At the r2SCAN+rVV10 level, a surface Al atom (bonded to 3 N, and to F of the adsorbate; level with the adsorbate-free surface's top heavy atom; one of 4 alike) beside reacted MoF6 (split into F4Mo (on Al and N) and 2 × F (on Al)) on bare AlN(10-10) (coverage 1.08 per nm²) (remark: other products may be lower) shows a length of the shortest aluminum–nitrogen bond of 1.78 angstrom, a maximum Al–N bond length of 1.92 angstrom and a distance from surface Al to the bonded F atom of the adsorbate of 1.81 angstrom.